First-principles data

When a (101) slab of PtIn4 [P4/nbm, No. 125] (slab thickness = 8.5 Å) is calculated with DFT (PBEsol), the mean distance to the nearest neighbour is 2.717 Å, the distance between the film's outermost nuclei is 7.144 Å and the shortest distance between two atoms is 2.682 Å.
We ran DFT (PBEsol) on a (100) slab of USbSe [P4/nmm, No. 129] (slab thickness = 10.2 Å) and found that its work function is 3.91 eV.
We ran HSE03 on a (100) slab of Sr2CuFeO3S [P4/nmm, No. 129] (slab thickness = 7.7 Å) (remark: doubtful: this k-mesh is coarse for a metal) and found that its electron affinity is 2.74 eV.
When KScSeS [C2/m, No. 12] is calculated with r2SCAN meta-GGA, the formation energy is -1.96 eV per atom.
When Ga2PSb [Pmc21, No. 26] is calculated with DFT (PBEsol), the bulk modulus is 66 GPa.
When Sr2MgPd4Sb3 [P-4m2, No. 115] is calculated with HSE06 hybrid DFT, the formation energy is -0.96 eV per atom.
We ran BEEF-vdW on a (110) slab of Al2PSb [I-42d, No. 122] (slab thickness = 10.3 Å) and found that its computed band gap is 0.89 eV.
When Ba3CaCo2Na2N2 [Fmmm] is calculated with DFT (PBEsol), the computed band gap is 0.00 eV.
We ran MACE-MPA-0 (machine-learned potential) on Mn2ReCdGe2 [Cccm, No. 66] and found that its shear modulus (Hill average) is 55.53 GPa, its Young's modulus (Hill average) is 139.9 GPa, its highest zone-centre vibration of the computed cell is 227.2 cm⁻¹, its energy of mixing from Mn3CdGe2 and Re3CdGe2 in the P6/mmm structure is -28.25 meV/atom, its Poisson's ratio (Hill average) is 0.260 and its longitudinal speed of sound in a polycrystal is 4.402 km/s.
We ran SevenNet-l3i5 (machine-learned potential) on a neutral zirconium vacancy in ZrTiZn4 [F-43m, No. 216] (relative to the pure elements, supercell of 24 atoms) and found that its formation energy is 2.30 eV.
We ran HSE06 hybrid DFT on Hf2Te [C2/m, No. 12] and found that its density of states within about 0.4 eV of the Fermi level is 0.503 states/eV per atom.
We ran r2SCAN meta-GGA on tantalum on the aluminum site in ScAlO3 perovskite (1/8 substitution) and found that its computed widest gap near the Fermi level is 3.681 eV and its computed gap between filled and empty levels is 0.873 eV.